| formula | system | functional | remark | d(H–Br) at the TS (bond formed) [Å] | d(Sn–O) at the TS (bond formed) [Å] | transition-state interatomic distance of the O–H bond broken in the reaction [Å] | transition-state interatomic distance of the Zn–Br bond broken in the reaction [Å] | transition-state interatomic distance of the Sn–Br bond broken in the reaction [Å] | lower limit of the transition-state imaginary frequency [cm-1] |
|---|---|---|---|---|---|---|---|---|---|
| hydroxylated wurtzite ZnO(0001) with 5.6 bridging OH/nm² | reaction O-SnBr3* + H2O → O-SnBr2(OH)* + HBr (co-reactant's ligand exchange; following O-H* + SnBr4 → O-SnBr3* + HBr; the grafted Sn is bonded to one O and one OH of the surface), 1.08 nm² cell | r2SCAN+rVV10 | other bonds change too; the polar slab has an unscreened field; the reference surface relaxed to a lower form; the saddle covers only part of the step; the saddle may be that of another motion | 2.59 | 4.02 | 0.96 | 2.51 | 4.29 | 52 |